Computed values

## triclinic C20H13BrO5 (#2)
r2SCAN+rVV10 results
2p orbital population per C atom (occupied states): 2.6
centroid of the occupied C 2p PDOS (E_VBM = 0): -5.08 eV
1s orbital population per H atom (occupied states): 0.7
centroid of the occupied H 1s PDOS (E_VBM = 0): -5.45 eV
2p orbital population per O atom (occupied states): 4.4
centroid of the occupied O 2p PDOS (E_VBM = 0): -3.66 eV

## Cs2U2W2O13 (P-1)
r2SCAN shifted to the HSE06 gap results
n_∞: 1.86
high-frequency dielectric constant: 3.45
refractive index at 589 nm: 1.90
optical birefringence (λ → ∞): 0.058
Δn at 589 nm: 0.041
Abbe number: 26

## tetragonal Pd3Mg (#139)
r²SCAN results
unscreened intraband plasma energy: 3.95 eV
−ε_1/ε_2 at 633 nm: 0.05
solar energy absorption of an opaque layer: 39 %
visible light transmission (VLT) through a 10 nm film: 22 %
hyperbolic window width: 0.00 eV
absorptive part ε_2 of the interband dielectric function averaged from 800 to 2500 nm: 38

## monoclinic PtAc2NaO6 (#14)
r²SCAN results
minimum platinum–oxygen bond distance d_min: 1.98 Å
minimum sodium–oxygen bond distance d_min: 2.23 Å
minimum actinium–oxygen bond distance d_min: 2.52 Å